Simulation summary

| compound | system | theory | remark | isotropic hyperfine constant A_iso of ¹¹⁵In [MHz] | smallest-magnitude eigenvalue of the In-115 hyperfine matrix [MHz] | ¹¹⁵In HFCC (intermediate-magnitude principal component) [MHz] | ¹¹⁵In hyperfine interaction along the principal axis of strongest coupling [MHz] |
|---|---|---|---|---|---|---|---|
| amorphous InGaZnO4 of low density (5.24 g/cm³) | In atom (neighbours O at 2.06, 2.06, 2.08 and 2.12 Å; nearest metal Zn at 3.17 Å; 3.74 Å from the defect) at an O vacancy (charge +1; the missing O was bonded to 1 In, 1 Ga and 1 Zn; nearest metals Ga at 1.5 Å, Zn at 2.0 Å, In at 2.4 Å, Zn at 3.0 Å and In at 3.6 Å) | LAK on r2SCAN geometries | not checked against measurements; a learned potential made the glass; the isotropic part lacks core polarization; this form is never the stable one in HSE06 | 76.0 | 73.0 | 73.0 | 82.0 |